Simulation summary

| Crystal | Space group | System | Theory | Remark | Result |
|---|---|---|---|---|---|
| Cu4SnSb | P4mm | - | r2SCAN | - | average DOS within approximately ±0.2 eV of the Fermi level 0.281 states/eV per atom; Hill shear modulus 43.39 GPa; modulus of elasticity (Hill average) 114.1 GPa; c11 157.3 GPa; c12 57.10 GPa; c13 78.96 GPa |
| Fe3Pd | P2/m | - | PBEsol | - | density ρ 9.140 g/cc; average nearest-neighbor distance 2.472 Å; a-axis length 2.551 Å; lattice constant b 4.051 Å; c-axis lattice parameter 4.915 Å; cell angle beta (conventional cell) 101.5 degrees |
| Pb5Sn2Se2Te5 | R3m | at 3 GPa | r2SCAN | - | relative volume change -5.658 % |
| CdZn2BiSb | P-3m1 | -1.5% biaxial strain parallel to (0001) | r2SCAN | - | volume 24.6 Å^3/atom |
| NbMnRuGa | F-43m | -4.5% biaxial strain parallel to (001) | LDA (VWN) | - | average DOS within approximately ±0.2 eV of the Fermi level 0.942 states/eV per atom; Fermi-surface average of v_F 2.332 10⁵ m/s; spin polarization near the Fermi level -47.78 %; maximum local spin moment 0.589 μ_B |
| BaAg2SnSe3Te | P1 | - | r2SCAN | - | volume 30.1 Å^3/atom |
| HgMg5Se4Te2 | P3m1 | - | HSE06 | - | calculated E_g (direct) 1.381 eV; harmonic mean of the directional hole effective masses 0.454 m₀ |
| YPd2Tl3 | P6/mmm | - | HSE06 | without LO-TO splitting | top zone-centre optical mode 183 1/cm |
| GaAlNP | Pmn21 | - | HSE06+D3(BJ) | - | calculated E_g (direct) 0.600 eV; optical transition energy (median) 6.218 eV |
| Cs4NiPtSe4 | Cm | - | evGW0@PBEsol | - | calculated E_g (direct) 1.970 eV |
| ordered InP0.25As0.25Sb0.5 | Aem2 | - | r2SCANh | - | calculated E_g (direct) 0.490 eV |
| HfTiNi2Si2 | Amm2 | - | MGGAC | - | average DOS within approximately ±0.2 eV of the Fermi level 0.494 states/eV per atom |
| Ti3Si | Pmmn | - | PBEsol | - | volume 15.1 Å^3/atom |
| TaCo | Immm | - | PET-OMat-S (machine-learned potential) | - | B_0 221 GPa |
| rock-salt RbF | Fm-3m | +2% uniaxial strain along [001] | PBEsol+D3(BJ) | - | electron effective mass 0.46 m₀ |
| C7H8Se | P21 | - | HSE06+D3(BJ) | - | calculated band gap E_g 4.20 eV |